Calculated properties

When a Zn atom (bonded to 4 O; 2.42 Å from the defect) at an O vacancy holding two H (charge +2; as one H on metal and a hydroxyl; the missing O was bonded to 4 In; nearest metals In at 1.9 Å, In at 2.4 Å, In at 2.5 Å, In at 2.9 Å and Zn at 3.5 Å) in amorphous In-Zn oxide (In:Zn = 2:1) is calculated with r2SCAN meta-GGA (remark: such values missed their lab check; a learned potential made the glass), the C_Q(⁶⁷Zn) is 18.1 MHz and the electric-field-gradient (EFG) asymmetry η is 0.86.
We ran HSE06 on r2SCAN geometries on a Zn atom (bonded to 3 O and 1 H; to 4 O without the defect; 1.79 Å from the defect) at an O vacancy holding one H (charge +1; as H on metal; the missing O was bonded to 5 Zn; nearest metals Zn at 1.9 Å, Zn at 2.3 Å, Zn at 2.3 Å, Zn at 2.4 Å and Zn at 2.7 Å) in a-GaZnO (Ga:Zn = 1:5) (remark: such values missed their lab check; a learned potential made the glass) and found that its C_Q(⁶⁷Zn) is 26.2 MHz.
When a Zn atom (bonded to 4 O; 2.95 Å from the defect) at interstitial H (charge -1; as H on metal; nearest metals Zn at 1.6 Å, Zn at 1.8 Å, Zn at 2.7 Å, Zn at 3.0 Å and Ga at 3.1 Å) in amorphous In-Ga-Zn-O (In:Ga:Zn = 1:1:4) is calculated with r2SCAN meta-GGA (remark: such values missed their lab check; a learned potential made the glass; usually not the lowest form at this charge), the C_Q(⁶⁷Zn) is -14.1 MHz and the electric-field-gradient (EFG) asymmetry η is 0.66.
When a Zn atom (bonded to 4 O; 3.51 Å from the defect) at an O vacancy holding one H (charge -1; as H on metal; the missing O was bonded to 3 In and 2 Zn; nearest metals In at 1.8 Å, Zn at 2.1 Å, In at 2.3 Å, In at 2.8 Å and Zn at 2.9 Å) in amorphous In-Zn oxide (In:Zn = 1:2) is calculated with HSE06 on r2SCAN geometries (remark: such values missed their lab check; a learned potential made the glass; it may ionize in a larger cell; metals trap two of the electrons, and in HSE06 such forms are almost never as stable as charge +1), the C_Q(⁶⁷Zn) is -18.1 MHz.